First-principles data

| Formula | Case | Functional | Remark | Result |
|---|---|---|---|---|
| freestanding ZrO2 membrane with (101) faces and 8 cation layers, derived from the polar oIII polymorph (Pca2_1) | 1 N on O sites at the positive face and as many added H⁺ at the negative face per 37 Å² cell, polar c axis | one-shot HSE06 on r²SCAN+rVV10 orbitals and geometries | not checked against measurements; sensitive to the arrangement of H; the k-mesh can miss a band edge | electron affinity (from the bulk band edge, polarization's positive face) 1.61 eV; electron affinity (from the bulk band edge, polarization's negative face) 1.17 eV |
| a free-standing (11-20) film of 16 cation layers cut from wurtzite (P63mc) GaN | bare | r²SCAN+rVV10 | not checked against measurements; the k-mesh can miss a band edge | electron affinity (from the bulk band edge, mean of both faces) 3.81 eV |
| freestanding (001) film of orthorhombic TiO2 (brookite, space group Pbca) with a thickness of 2 cation layers | 9.2 x 5.4 x 5.1 Å reference cell for hkl, uncovered surfaces | one-shot HSE06 on r²SCAN+rVV10 orbitals and geometries | not checked against measurements; the film left that phase as it relaxed, and what it became depends on the search; one-shot gaps come out too wide in this compound; the k-mesh can miss a band edge | electron affinity (mean of both faces) 3.54 eV; calculated band gap (counting any surface states) 5.9 eV |
| slab model of the tetragonal Hf0.5Zr0.5O2 (100) surface (P42/nmc, free-standing, 8 cation layers) | indexed using lattice parameters 3.6, 3.6 and 5.2 Å, Hf planes alternating with Zr planes, 1 exchange(s) of type O → 2 F per 37 Å² on each of the two surfaces | r²SCAN+rVV10 | not checked against measurements; it may have no barrier to the lower form; only metastable; the k-mesh can miss a band edge | electron affinity (from the bulk band edge, mean of both faces) 3.56 eV |
| freestanding corundum-type Al2O3 (α phase, R-3c) nanosheet with (10-10) faces and a thickness of 8 cation layers | 4.8 x 4.8 x 13.0 Å reference cell for hkl, uncovered surfaces | one-shot HSE06 on r²SCAN+rVV10 orbitals and geometries | not checked against measurements; the k-mesh can miss a band edge | electron affinity (from the bulk band edge, mean of both faces) 0.61 eV |
| freestanding HfO2 membrane with (010) faces and 6 cation layers, derived from the polar oIII polymorph (Pca2_1) | polar axis [001], NH3-covered surfaces (2 NH3/26 Å² each) | r²SCAN+rVV10 | not checked against measurements; the lowest empty level may be a vacuum state; sensitive to the arrangement of H; the k-mesh can miss a band edge | electron affinity (mean of both faces) 0.55 eV; calculated band gap (counting any surface states) 4.3 eV |
| a free-standing (0001) film of 6 cation layers cut from layered hexagonal (P63/mmc) AlN | indexed on a 3.3 × 3.3 × 4.1 Å cell, bare | one-shot HSE06 on r²SCAN+rVV10 orbitals and geometries | not checked against measurements; the k-mesh can miss a band edge | electron affinity (from the bulk band edge, mean of both faces) 0.84 eV |
| a free-standing (0001) film of 10 cation layers cut from layered hexagonal (P63/mmc) ZnO | indexed on a 3.4 × 3.4 × 4.4 Å cell, bare | one-shot HSE06 on r²SCAN+rVV10 orbitals and geometries | not checked against measurements; the k-mesh can miss a band edge | electron affinity (from the bulk band edge, mean of both faces) 3.96 eV |